Simulation summary

When Be substituted at the Mo position in non-crystalline Mo2C (averaged over sites) is calculated with r2SCAN meta-GGA (remark: not checked against measurements; a learned potential made the glass; sites were chosen for an easy hop of the host's atom), the binding energy of the solute–V_Mo pair at neighbouring sites (positive = bound) is 0.01 eV, the E_m into a neighbouring V_Mo is 0.69 eV and the vacancy-mechanism activation energy referenced to Mo self-diffusion, ΔE_m − E_b with E_b positive for attraction is -0.18 eV.

When W substituted at the Mo position in non-crystalline Mo2C (averaged over sites) is calculated with PBEsol on r²SCAN geometries (remark: not checked against measurements; a learned potential made the glass; sites were chosen for an easy hop of the host's atom), the binding energy of the solute–V_Mo pair at neighbouring sites (positive = bound) is -0.02 eV, the E_m into a neighbouring V_Mo is 0.93 eV and the vacancy-mechanism activation energy referenced to Mo self-diffusion, ΔE_m − E_b with E_b positive for attraction is 0.15 eV.

When P substituted at the Mo position in non-crystalline Mo2C (averaged over sites) is calculated with PBEsol on r²SCAN geometries (remark: not checked against measurements; a learned potential made the glass; some hops differ from the host atom's; sites were chosen for an easy hop of the host's atom), the binding energy of the solute–V_Mo pair at neighbouring sites (positive = bound) is -0.07 eV.